DFT results

- F at the asymmetric 60° grain boundary (-9 3 4)/(-5 -1 20) in C11b MoSi2, lowest arrangement found, 3.32 solute atoms per nm²: DFT-PBEsol (remark: not checked against measurements; the solute changed the boundary's structure; counted from an added atom in the bulk, though it's lower there on a host's site; may not be converged with the cell's size; a lower structure may exist) segregation energy from an interstitial site in bulk MoSi2 (negative if bound) (mean per solute atom) -4.41 eV